First-principles data

clean Ru(0001) surface, band of the skeletal bend at Si bonded to three F and two Ru (mixed with the symmetric Ru-Si stretch of Si bonded to three F and two Ru; the higher in wavenumber of 2 such; one mode per cell) at the reacting site before the step F* + SiF3* → SiF4 (earlier: SiF4 dissociates at its bond to F), 1.0 nm² cell / rev-vdW-DF2 (remark: not checked against measurements) / infrared band strength per cell for out-of-plane polarisation 36 km/mol